Simulation summary

formula  case  functional  remark  result
the gas-phase protolysis TaBr5 + HCOOH → Ta(HCOO)Br4 + HBr  -  ωB97M-V//ωB97X-D3(BJ)  this method missed its lab check on transition metals' reaction enthalpies  molar reaction enthalpy ΔrH at T = 298 K -28.0 kJ mol⁻¹; ΔrG(100 °C, 1 bar) -18.7 kJ mol⁻¹; ΔrG(200 °C, 1 bar) -16.5 kJ mol⁻¹; ΔrG(300 °C, 1 bar) -14.4 kJ mol⁻¹; ΔrG(400 °C, 1 bar) -12.5 kJ mol⁻¹
the gas-phase reaction Zn(C2H5)F → ZnF + C2H5  -  ωB97M-V//PBE0-D3(BJ)  not checked against measurements  enthalpy change for the reaction at 298 K 294.1 kJ mol⁻¹
the gas-phase reaction BiH2(NEtMe) → BiH2(NHMe) + C2H4  -  r2SCAN-D4//PBE0-D3(BJ)  not checked against measurements  ΔH(298 K) of reaction 84.4 kJ mol⁻¹
the gas-phase ligand exchange ScCp2Cl + BH3 → ScHCp2 + BH2Cl  -  ωB97M-V//ωB97X-D3(BJ)  not checked against measurements  molar reaction enthalpy ΔrH at T = 298 K 114.2 kJ mol⁻¹; ΔrG(100 °C, 1 bar) 109.7 kJ mol⁻¹; ΔrG(200 °C, 1 bar) 108.3 kJ mol⁻¹; ΔrG(300 °C, 1 bar) 106.9 kJ mol⁻¹; ΔrG(400 °C, 1 bar) 105.5 kJ mol⁻¹
gas-phase reaction In(NEt2)3 + H2S → In(NEt2)2(SH) + HNEt2  -  ωB97M-V//PBE0-D3(BJ)  not checked against measurements  ΔH(298 K) of reaction -83.1 kJ mol⁻¹; Gibbs energy change on reaction at 298 K and 1 bar -94 kJ mol⁻¹; Gibbs energy change on reaction at 500 K and 1 bar -103 kJ mol⁻¹; Gibbs energy change on reaction at 700 K and 1 bar -112 kJ mol⁻¹
gas-phase reaction Ga(dmap)3 + H2O → Ga(OH)(dmap)2 + Hdmap  dmap: 1-dimethylamino-2-propoxo  r2SCAN-D4//PBE0-D3(BJ)  not checked against measurements  ΔH(298 K) of reaction -3.9 kJ mol⁻¹
gas-phase reaction AlH(CH3)2 → Al(CH2)(CH3) + H2  -  r2SCAN-D4//PBE0-D3(BJ)  not checked against measurements  enthalpy change for the reaction at 298 K 269.8 kJ mol⁻¹
gas-phase reaction Ti(OEt)4 + H2S → Ti(OEt)3(SH) + EtOH  -  ωB97M(2)//PBE0-D3(BJ)  not checked against measurements  ΔH(298 K) of reaction 28.2 kJ mol⁻¹
homogeneous gas reaction in which ScBr3 and AlI3 swap ligands to yield ScBr2I and AlBrI2  -  r2SCAN-D4//ωB97X-D3(BJ)  not checked against measurements  molar reaction enthalpy ΔrH at T = 298 K 1.7 kJ mol⁻¹
gas-phase reaction Te(tBu)2 + NH3 → Te(tBu)(NH2) + isobutane  -  CCSD(T)//PBE0-D3(BJ)  not checked against measurements  ΔH(298 K) of reaction 17.0 kJ mol⁻¹
homogeneous gas reaction in which Si(CH3)4 and Si2H6 swap ligands to yield SiH(CH3)3 and CH3SiH2SiH3  -  PBE0-D3(BJ)//ωB97X-D3(BJ)  not checked against measurements  molar reaction enthalpy ΔrH at T = 298 K 6.3 kJ mol⁻¹
ZnCl2 + N2H4 → Zn(NH2NH)Cl + HCl (gas-phase protonolysis)  -  ωB97M-V//ωB97X-D3(BJ)  -  molar reaction enthalpy ΔrH at T = 298 K 109.9 kJ mol⁻¹; ΔrG(100 °C, 1 bar) 104.1 kJ mol⁻¹; ΔrG(200 °C, 1 bar) 102.4 kJ mol⁻¹; ΔrG(300 °C, 1 bar) 100.7 kJ mol⁻¹; ΔrG(400 °C, 1 bar) 98.9 kJ mol⁻¹
gas-phase reaction Sn(nPr)Cl3 → SnHCl3 + propene  -  r2SCAN-D4//PBE0-D3(BJ)  not checked against measurements  ΔH(298 K) of reaction 128.1 kJ mol⁻¹
gas-phase reaction MoCl4 + SiH4 → MoHCl3 + SiH3Cl  -  ωB97M(2)//PBE0-D3(BJ)  not checked against measurements  ΔH(298 K) of reaction 25.4 kJ mol⁻¹
the gas-phase reaction HfCp(NMe2)3 + NH3 → Hf(NH2)(NMe2)3 + CpH  -  ωB97M-V//PBE0-D3(BJ)  not checked against measurements  ΔH(298 K) of reaction 86.8 kJ mol⁻¹; Gibbs energy change on reaction at 298 K and 1 bar 70 kJ mol⁻¹; Gibbs energy change on reaction at 500 K and 1 bar 59 kJ mol⁻¹; Gibbs energy change on reaction at 700 K and 1 bar 48 kJ mol⁻¹
silylation channel of the gas-phase SiH3I + SiH4 reaction leading to Si2H6 + HI  -  ωB97M-V//ωB97X-D3(BJ)  not checked against measurements  molar reaction enthalpy ΔrH at T = 298 K 79.2 kJ mol⁻¹; ΔrG(100 °C, 1 bar) 77.4 kJ mol⁻¹; ΔrG(200 °C, 1 bar) 76.7 kJ mol⁻¹; ΔrG(300 °C, 1 bar) 75.8 kJ mol⁻¹; ΔrG(400 °C, 1 bar) 74.7 kJ mol⁻¹
gas-phase reaction SbH2(SMe) → SbH + MeSH  -  PBE0-D3(BJ)  not checked against measurements  ΔH(298 K) of reaction 137.1 kJ mol⁻¹; entropy of reaction, ΔS_rxn (T = 298 K, P = 1 bar) 140 J/(mol K)
gas-phase reaction Al(CH3CH(CH2)CH3)2(acac) → Al(CH3CH(CH2)CH3)2 + acac  acac: acetylacetonate  r2SCAN+rVV10//PBE0-D3(BJ)  not checked against measurements  enthalpy change for the reaction at 298 K 567.3 kJ mol⁻¹
gas-phase reaction Al(C2H5)2F → Al(C2H5)F + C2H5  -  rev-vdW-DF2//PBE0-D3(BJ)  not checked against measurements  enthalpy change for the reaction at 298 K 296.1 kJ mol⁻¹
gas-phase reaction Si2Cl6 → 2 SiCl3  -  PBE0-D3(BJ)  not checked against measurements  enthalpy change for the reaction at 298 K 307.9 kJ mol⁻¹; ΔS_reaction (T = 298 K, P = 1 bar) 194 J/(mol K)
reaction MoCl5(g) + SiH3N(CH3)2(g) → Mo(N(CH3)2)Cl4(g) + SiH3Cl(g) (ligand exchange)  -  PW6B95-D3(BJ)//ωB97X-D3(BJ)  not checked against measurements  molar reaction enthalpy ΔrH at T = 298 K -79.5 kJ mol⁻¹
homogeneous gas reaction in which WCl6 and AlH(CH3)2 swap ligands to yield WHCl5 and Al(CH3)2Cl  -  PBE0-D3(BJ)//ωB97X-D3(BJ)  not checked against measurements  molar reaction enthalpy ΔrH at T = 298 K -88.3 kJ mol⁻¹
the gas-phase silylation MoOCl4 + SiHCl3 → MoO(SiCl3)Cl3 + HCl  -  PW6B95-D3(BJ)//ωB97X-D3(BJ)  not checked against measurements  molar reaction enthalpy ΔrH at T = 298 K 33.8 kJ mol⁻¹
gas-phase reaction Al(CH3)ClI → AlI + CH3Cl  -  rev-vdW-DF2//PBE0-D3(BJ)  not checked against measurements  enthalpy change for the reaction at 298 K 266.2 kJ mol⁻¹
homogeneous gas reaction in which PtCl2(CO)2 and Zn(C2H5)2 swap ligands to yield Pt(C2H5)Cl(CO)2 and Zn(C2H5)Cl  -  ωB97M-V//ωB97X-D3(BJ)  not checked against measurements  molar reaction enthalpy ΔrH at T = 298 K -111.7 kJ mol⁻¹; ΔrG(100 °C, 1 bar) -111.6 kJ mol⁻¹; ΔrG(200 °C, 1 bar) -111.5 kJ mol⁻¹; ΔrG(300 °C, 1 bar) -111.4 kJ mol⁻¹; ΔrG(400 °C, 1 bar) -111.2 kJ mol⁻¹
gas-phase reaction CH3CHNCH3 → CH3CHN + CH3  -  ωB97M(2)//PBE0-D3(BJ)  -  enthalpy change for the reaction at 298 K 316.4 kJ mol⁻¹
gas-phase reaction Cu(dmap) + H2O → Cu(OH) + Hdmap  dmap: 1-dimethylamino-2-propoxo  ωB97M-V//PBE0-D3(BJ)  not checked against measurements; unsure, as CCSD(T) disagrees  ΔH(298 K) of reaction 46.2 kJ mol⁻¹; Gibbs energy change on reaction at 298 K and 1 bar 38 kJ mol⁻¹; Gibbs energy change on reaction at 500 K and 1 bar 33 kJ mol⁻¹; Gibbs energy change on reaction at 700 K and 1 bar 29 kJ mol⁻¹
the gas-phase reaction Ga(vinyl)3 → GaH(vinyl)2 + C2H2  -  ωB97M-V//PBE0-D3(BJ)  not checked against measurements  ΔH(298 K) of reaction 167.7 kJ mol⁻¹; Gibbs energy change on reaction at 298 K and 1 bar 125 kJ mol⁻¹; Gibbs energy change on reaction at 500 K and 1 bar 94 kJ mol⁻¹; Gibbs energy change on reaction at 700 K and 1 bar 63 kJ mol⁻¹
gas-phase reaction Al(N(CH3)2)I2 → AlI2 + N(CH3)2  -  CCSD(T)//PBE0-D3(BJ)  not checked against measurements  enthalpy change for the reaction at 298 K 383.1 kJ mol⁻¹
gas-phase reaction HfMe4 + H2O → HfMe3(OH) + CH4  -  PBE0-D3(BJ)  not checked against measurements  ΔH(298 K) of reaction -181.8 kJ mol⁻¹; entropy of reaction, ΔS_rxn (T = 298 K, P = 1 bar) 5 J/(mol K)
gas-phase reaction ZrCl4 + NH3 → ZrCl3(NH2) + HCl  -  ωB97M(2)//PBE0-D3(BJ)  not checked against measurements  ΔH(298 K) of reaction 77.7 kJ mol⁻¹
the gas-phase ligand exchange NbF5 + SiH2Cl2 → NbClF4 + SiH2ClF  -  PBE0-D3(BJ)//ωB97X-D3(BJ)  not checked against measurements  molar reaction enthalpy ΔrH at T = 298 K -13.4 kJ mol⁻¹